DFT results

HSE06 predicts that an Os atom occupying an In lattice site in bixbyite indium oxide (charge +1, spin 1, on the In site with 6 O at a mean 2.18 Å, about Ci symmetry, nucleus: In with 6 O at 2.12 to 2.29 Å, 3.35 Å from the atom with the most spin, mean of 2 alike) (remark: the isotropic part lacks core polarization) has an A_iso(¹¹⁵In) of 110 MHz and an anisotropic ¹¹⁵In hyperfine interaction constant b (A∥ = a + 2b) of 3.29 MHz. HSE06 predicts that an In antisite on the P site in indium phosphide (InP) (charge +1, spin 3/2, about Td symmetry, nucleus: In with 4 In at 2.84 to 2.85 Å, part of the defect and with the most spin) (remark: the isotropic part lacks core polarization) has an A_iso(¹¹⁵In) of -233 MHz and an anisotropic ¹¹⁵In hyperfine interaction constant b (A∥ = a + 2b) of 0.00 MHz.